When a Ga atom (bonded to 4 O; 3.63 Å from the defect) at an O vacancy (charge 0; the missing O was bonded to 2 Ga; nearest metals Ga at 1.6 Å, Ga at 1.7 Å, Ga at 2.6 Å, In at 3.3 Å and In at 3.5 Å) in amorphous In-Ga-O with In:Ga = 1:2 is calculated with HSE06 on r2SCAN geometries (remark: such values missed their lab check; a learned potential made the glass), the C_Q (e²qQ/h) of ⁷¹Ga is 21.1 MHz.